First-principles data

## monoclinic gallia, Ga vacancy complexed with Mg at the Ga position, 4-fold O-coordinated Ga site (mean distance 1.84 Å) and 4-fold O-coordinated Ga site (mean distance 1.84 Å), total magnetic moment 1 μB for q = +1 and 2 μB for q = 0, metastable configuration for q = 0
DD-r2SCAN results
remark: the same atoms are lower as another defect; one charge is never the lowest (negative U); the pair isn't bound at some charges; the host also self-traps holes; such values missed their lab check
vertical luminescence energy for valence-band hole capture, initial defect charge 0: 0.43 eV

## (110)-oriented silicon with hydrogen surface termination outside the reaction site, band of the rock of AsH2 bonded to Ge (mixed with the wag of AsH2 bonded to Ge; one mode per cell) at the reacting site after the step AsH3(g) → AsH2* + H* (at two bonded surface atoms (bare Ge and bare Ge)), 1.3 nm² surface cell
r2SCAN+rVV10 results
remark: not checked against measurements; the product may have lower forms
integrated IR absorption intensity per cell, polarised along the surface normal: 0.6 km/mol

## Q³ α-cristobalite SiO₂(101) surface (4.9 SiOH nm⁻²), band of the rock of CH3 bonded to Si (the lower in wavenumber of 2 such; one mode per cell) at the reacting site after the step O-H* + SiMe3(NEt2) → O-SiMe2(NEt2)* + CH4, 1.6 nm² surface cell
r2SCAN+rVV10 results
remark: not checked against measurements; the product may have lower forms
integrated IR absorption intensity per cell, polarised along the surface normal: 1.5 km/mol

## a-InGaZnO₄ at a low density of 4.75 g/cm³, O atom (bonded to 3 In and 1 Ga; 3.37 Å from the defect) at an O vacancy with one H 3.0 Å away (charge -1; as H on metal; the missing O was bonded to 2 In and 1 Zn; the metals nearest to the vacant site are In at 1.4 Å, In at 2.4 Å, Zn at 2.6 Å, Ga at 3.1 Å and In at 3.7 Å)
r²SCAN results
remark: such values missed their lab check; a learned potential made the glass; metals trap two of the electrons, and in HSE06 such forms are almost never as stable as charge +1
oxygen-17 quadrupolar coupling C_Q: 2.49 MHz
electric-field-gradient (EFG) asymmetry η: 0.43

## GB diffusion of C in bcc W (along the Σ5(310)[001] STGB)
RPBE results
remark: the same calculation in r2SCAN missed its lab check
total activation energy for diffusion along [001]: 1.79 eV
total activation energy for diffusion along [13̄0]: 1.83 eV
activation energy difference relative to bulk diffusion, along the easiest direction: 0.31 eV
Q_gb − Q_v + E_seg (minimum over directions, E_seg < 0 for segregation): -2.28 eV

## wurtzite AlN (P63mc), Cr on Al's site, charge +2, spin 1/2, about Cs symmetry, nucleus: N with 1 Cr at 1.79 Å and 3 Al at 1.97 to 2.03 Å, 1.79 Å from the atom with the most spin
PBEsol on HSE06 geometries results
a_iso(¹⁴N): -3.38 MHz
nitrogen-14 anisotropic hyperfine parameter (A∥ − a)/2: 1.72 MHz
C_Q(¹⁴N): -0.64 MHz
net spin within the atom's Voronoi cell: -0.007 electrons

## hafnon (hafnium orthosilicate), Co at the Hf position, charge -1, spin 2, about C2v symmetry, nucleus: O with 1 Si at 1.63 Å, 1 Co at 2.03 Å and 1 Hf at 2.23 Å, 2.03 Å from the atom with the most spin, mean of 2 alike
HSE results
principal component of A(¹⁷O) with the smallest absolute value: -12.5 MHz
¹⁷O HFC principal value A_ii (second largest in magnitude): -16.0 MHz
oxygen-17 hyperfine interaction tensor eigenvalue farthest from zero: -22.4 MHz
core contribution to the ¹⁷O Fermi contact term: 2.79 MHz

## post-reaction complex for the gas-phase ligand metathesis WH(O)F₃ + SiH₄ → WH₂(O)F₂ + SiH₃F, 2S+1 = 1
ωB97X-D3(BJ) results
d(Si–F) for the bond formed by the reaction: 1.64 Å
Mayer bond order (MBO) of the Si–F bond created during the reaction: 0.90

## (001)-oriented polar orthorhombic Hf₀.₅Zr₀.₅O₂ (space group Pca2_1) between short-circuited (110)-oriented palladium electrodes, 8 cation planes thick, ordered alloy, fcc Pd strained to fit the film, abrupt single-domain model, polarization counted from cubic fluorite, polarized from bottom to top, with one O moved from the film's outermost layer into the electrode at the top interface, one per 79 Å², neutral cell
RPBE on r2SCAN+rVV10 geometries results
remark: the same calculation in r2SCAN+rVV10 missed its lab check; an electrode reconstructed; the defect may be spread over several sites
reaction energy for oxygen transfer from the film into the electrode: 3.24 eV

## gaseous MoMeF, name: fluoro(methyl)molybdenum
binary-encounter-Bethe (BEB) theory on G0W0 levels//ωB97X-D3(BJ) results
remark: not checked against measurements
Maxwell-averaged electron ionisation rate coefficient ⟨σv⟩ at T_e = 2 eV: 5.5e-16 m³/s
Maxwell-averaged electron ionisation rate coefficient ⟨σv⟩ at T_e = 3 eV: 3.5e-15 m³/s
Maxwell-averaged electron ionisation rate coefficient ⟨σv⟩ at T_e = 5 eV: 1.8e-14 m³/s
Maxwell-averaged electron ionisation rate coefficient ⟨σv⟩ at T_e = 10 eV: 8.2e-14 m³/s

## Al₃O₃N with an amorphous structure, reaction Al-O + NH3 → Al-NH2 + H-O of one molecule with one Al-O bond, one representative 1.86 Å bond, attacked Al coordinated by 5 O and 1 N, leaving O by 3 Al at 129° and 140° to that bond
transition-state theory on r2SCAN+rVV10 results
remark: not checked against measurements; a learned potential made the glass; other bonds change too; rough, as the saddle's unstable mode wasn't resolved; no tunnelling or back reaction
log10 of the pre-exponential factor in s⁻¹ at 25 °C, including the zero-point contribution: 13.3
log10 of the pre-exponential factor in s⁻¹ at 400 °C, including the zero-point contribution: 12.9
log10 of the pre-exponential factor in s⁻¹ at 900 °C, including the zero-point contribution: 12.7

## hydrogen interstitial (H_i) in amorphous Sn-Zn oxide with Sn:Zn = 1:1, 155-atom model no. 5, E_F = E_CBM, chemical potential from ½H₂
HSE06 (relaxed in HSE06) results
remark: a learned potential made the glass; the activation energy is too high, to judge by measurements on In-Ga-Zn oxides
sum of the lowest formation energy and the long-range migration barrier, charge +1: 0.16 eV

## anatase TiO₂(001), initially without adsorbates, modified by swapping 5.5 O per square nanometre for 2 Br apiece, 1.28 nm² supercell
r2SCAN+rVV10 results
remark: a rebuilt layer, which a real surface needn't reach; the starting surface has a lower form
average Bader charge before modification on lifted surface Ti bonded to 3 added Br: 2.29 e
mean Bader charge after the modification, lifted surface Ti bonded to 3 Br of the added atoms: 1.99 e
Ti–O bond length before modification, averaged over the intact back bonds of raised surface Ti bonded to 3 added Br: 1.839 Å
average length of the intact Ti–O back bonds after surface modification (lifted surface Ti bonded to 3 added Br): 1.790 Å

## hexagonal ZrB₂ (zirconium boride) (#191), migration of the Zn interstitial
RPBE on r2SCAN geometries results
remark: not checked against measurements; may not be converged with the cell's size
highest saddle-point energy along the Zn diffusion path relative to bulk Zn: 10.87 eV

## Ni(iPr-dad)2 adsorbed on Ni/Si-terminated NiSi(111) precovered with 1.3 N(CH3)2 per nm², 1.54 nm² cell, iPr-dad: 1,4-diisopropyl-1,4-diazabutadiene
r2SCAN+rVV10//rev-vdW-DF2 results
remark: the same calculation in rev-vdW-DF2 missed its lab check on clean surfaces
adsorbate binding energy (negative = attractive): -1.88 eV
ΔE_ads relative to the clean surface (positive = weaker adsorption): 0.22 eV

## reaction Rh(C2H4)2(acac)* → Rh(C2H4)(acac)* + C2H4* on Rh(111) precovered with 15.9 Zn per nm², 1.57 nm² cell, acac: acetylacetonate
harmonic transition-state theory on RPBE//rev-vdW-DF2 results
remark: may be too fast, as any rise to the separated fragments isn't counted
log10 γ at 300 °C, γ = reaction probability per gas-surface collision: -19.1

## wurtzite ZnO with Zr on 2.08% of the cation sites and compensating vacancies on 2.08% of the cation sites, stress-free, one quasi-random Zn46ZrO48 cell
GGA-PBEsol results
remark: the same calculation in HSE06 missed its lab check
calculated band gap (counting any defect levels): 0.61 eV

## HNMe2 adsorbed on bare amorphous Al2O3, adsorbed as the whole molecule, 0.90 per square nanometre
RPBE-D3//r2SCAN+rVV10 results
remark: not checked against measurements; one small patch, and a learned potential made the glass
electronic adsorption energy ΔE_ads, exothermic negative: -1.70 eV

## reaction of HCl with Ga(OH)₂(H₂O)–AsH₂ (model compound for GaAs) that cleaves the Ga–As linkage in aqueous solution, 3 extra explicit H2O, [preassociated etchant] = 1 M, via initial coordination of the entering group to the metal
ωB97M-V/SMD//B3LYP-D4 results
remark: this method missed its lab check; the metal has fewer neighbors than in many solids, so may react far more easily than its film; the metal may hold too few waters; ωB97M-V's barriers on metals are below measured ones
electronic part (gas phase) of the Gibbs activation barrier at 25 °C: 107.3 kJ/mol
implicit solvation term in ΔG‡ (25 °C): -23.1 kJ/mol
ZPE correction to the activation free energy at 25 °C: -10.8 kJ/mol
thermal correction to ΔH‡ at 25 °C (ZPE not included): -3.7 kJ/mol
entropy correction (-TΔS) to the Gibbs activation energy at 25 °C: 11.5 kJ/mol

## clean Al(111) surface, Al atom (bonded to O and 2 C) of intact adsorbed AlMe2(OiPr), adsorbed at a surface density of 0.91 × 10¹⁴ per cm²
RPBE ΔSCF on r2SCAN+rVV10 geometries results
remark: not checked against measurements
core-level Al 2p3/2 binding-energy shift (relative to Al bonded to O and 2 C in gaseous AlMe2(OiPr), after adding the adsorbate-free surface's work function): -2.42 eV

## TS2 (Ga(OH)₂(H₂O)-PH₂ + H₃PO₄, Ga–P cleavage, GaP cluster model, aq.), 4 further explicit waters, etchant at 1 mol/L, a path on which the metal first binds the new group; at this point: H transfer
B3LYP-D4/C-PCM results
d(Ga–P) for the bond to the leaving group: 2.370 Å
magnitude of the imaginary vibrational frequency: 1136 cm^-1

## gaseous RhCl(CO)3, name: tricarbonylchlororhodium
binary-encounter-Bethe (BEB) theory on G0W0 levels//ωB97X-D3(BJ) results
remark: not checked against measurements
peak total electron-impact ionisation cross-section: 18.2 Å²
peak position of the electron-impact ionization cross section: 83 eV

## the aqueous cleavage of the Si-Si bond of SiH2(NH2)-SiH3 (a cluster model of silicon-rich nitride) by water, 3 further explicit waters, in pure water, associative path
ωB97M-V/C-PCM//B3LYP-D4 results
remark: this method missed its lab check
Gibbs free energy barrier at 25 °C (largest rise from the reactants or any preceding minimum): 77.1 kJ/mol
decadic logarithm of the Eyring–Polanyi rate per bond in s⁻¹ at 25 °C in neat water: -0.7

## pristine monoclinic ZrO₂(1̄11), reacted SiMeCl3 (split into CH3Cl2Si (on O and Zr) and Cl (on Zr)), adsorbed at a surface density of 0.75 × 10¹⁴ per cm²
r2SCAN on r2SCAN+rVV10 geometries results
remark: other products may be lower
vacuum-level shift upon adsorption (vs. the adsorbate-free surface): -0.22 eV